With HSE06 hybrid DFT, we obtain for a neutral Al vacancy (next to 6 Al, 3 Cu and 3 Nb) in NbMoCu2Al8 (P312) (36-atom cell) a N(E) within ~0.4 eV of E_F of 0.359 states/eV per atom.
Calculations on tetragonal gadolinium dysprosium vanadium oxide GdDyV2O8 (#119) with HSE06 hybrid DFT yield a magnetic moment per atom of 1.00 Bohr magnetons per atom.
Calculations on a neutral Pt vacancy (site 3 of 3) in La2Pt4AuSn3 (P-4m2) (30-atom cell, from the pure elements) with SevenNet-0 (machine-learned potential) (remark: doubtful: it relaxed to a cell whose proportions differ from the given one's by over 8%) yield a formation energy of 0.99 eV.
Calculations on the (11-20) face of trigonal PtAu2 intermetallic (#164) (film 5.7 angstroms in thickness) with vdW-DF2 (remark: doubtful: it includes the strain energy of another functional's geometry) yield a γ_surf of 1.07 J/m^2.
With r2SCAN meta-GGA, we obtain for B at the C position in rhombohedral zirconium indium carbide Zr6InC (#148) (1-in-4 replacement) (remark: doubtful: the average over energy may be far from the value at the Fermi level itself, and can even change the other way) a N(E) within ~0.4 eV of E_F of 0.889 states/eV per atom.
Calculations on a neutral Pt vacancy in PtPd5Ag4 (P4/mmm) (40-atom cell) with GGA-PBEsol yield a N(E) within ~0.4 eV of E_F of 0.774 states/eV per atom.
With DFT-LDA, we obtain for a thin film exposing the (100) face of AuIn3 intermetallic (thickness ≈ 10 Å, Sn substituted for the outermost In) a N(E) within ~0.2 eV of E_F of 0.501 states/eV per atom.
With B1WC, we obtain for tetragonal strontium gold phosphide Sr8AuP5 (#82) a theoretical largest E_g near the Fermi energy of 1.941 eV and a theoretical electronic gap between occupied and empty levels of 1.941 eV.
With r2SCAN+D3(BJ), we obtain for a neutral vacant Te site (site 1 of 4) in trigonal YSb4Te7 (#164) (supercell size: 36 atoms, reference: pure elements) a formation energy of 0.76 eV.
Calculations on Al3In2GaSe6 (Cm) with r2SCAN+D3(BJ) yield an atomic volume of 26.2 Å³/atom.
Calculations on Sb at the Te position (next to 3 Ba, 2 Ca and 1 Sr) in monoclinic barium strontium calcium telluride Ba2SrCaTe4 (#10) (1-in-16 replacement) with r2SCAN meta-GGA yield a ΔE_sub of 2.58 eV.
With GGA-PBEsol, we obtain for tetragonal MgSO4 (#82) an absorption edge at α = 10 μm⁻¹ of 7.720 eV, a reflectance at 589 nm of 3.694 %, a n at 589 nm of 1.476, an extinction coefficient at 589 nm of 0.000, a n at 193 nm of 1.654 and an extinction coefficient at 193 nm of 0.005. Measurements on MgSO4 (phase not stated) find a refractive index of 1.56 (293 K).
With GGA-PBEsol, we obtain for tetragonal Nb3ON2 (#123) a N(E) within ~0.4 eV of E_F of 0.486 states/eV per atom.
With HSE06 hybrid DFT, we obtain for a neutral vacant Ga site (site 1 of 2) in tetragonal scandium gallium aluminum nitride ScGa3Al2N6 (#115) (48 atoms per supercell) (remark: doubtful: the cell, or its vacuum, may be too small for this result) a mean outward relaxation of the nearest neighbours around the defect of 0.527 Å and a max. displacement of host atoms of 0.880 Å.
Calculations on the (010) face of monoclinic ordered Mg0.25Cd0.75Te (#8) (film 11.5 angstroms in thickness) with SOGGA yield an electron affinity of 3.75 eV.
Calculations on an atomically thin sheet of rhombohedral Nb2CSe2 (#166) (3-layer slab) with MGGAC yield a N(E) within ~0.2 eV of E_F of 0.235 states/eV per atom.
With r2SCAN meta-GGA, we obtain for a neutral vacant Ru site in cubic hafnium ruthenium carbide Hf2Ru6C (#225) (36 atoms per supercell) a mean outward relaxation of the nearest neighbours around the defect of 0.032 Å and a max. displacement of host atoms of 0.032 Å.
With MN15-L, we obtain for bcc V a N(E) within ~0.4 eV of E_F of 1.547 states/eV per atom.
With r2SCAN meta-GGA, we obtain for the (010) face of α-Cu2V2O7 (film 10.2 angstroms in thickness) (remark: not the ground state) a valence band maximum below the vacuum level of 6.88 eV.
Calculations on the (110) surface of UNi2In (Fm-3m) (4.5 Å film) with GGA-PBEsol yield a N(E) within ~0.2 eV of E_F of 2.481 states/eV per atom, a spin polarization near the Fermi level of 71.76 % and a maximum atom-resolved spin moment of 1.794 Bohr magnetons.
With PET-OMAD-S (machine-learned potential), we obtain for Ir at the Rh position in cubic RhZn7 intermetallic (#225) (1-in-4 replacement) a ΔE_sub of 0.47 eV.
With r2SCAN+SOC, we obtain for a neutral Pt vacancy (next to 12 Pt) in MoPt7 (I4/mmm) (40-atom cell, Pt-rich) (remark: doubtful: it includes the strain energy of another functional's geometry) a formation energy of 1.05 eV.
With PET-OMat-S (machine-learned potential), we obtain for Co at the Ni position in tetragonal barium iridium nickel silicide BaIrNiSi2 (#119) (1-in-5 replacement) a ΔE_sub of -0.10 eV.
With HISS, we obtain for the (010) face of rhombohedral ordered PbS0.6Te0.4 (#166) (film 6.5 angstroms in thickness) (remark: doubtful: it includes the strain energy of another functional's geometry) a γ_surf of 0.51 J/m^2.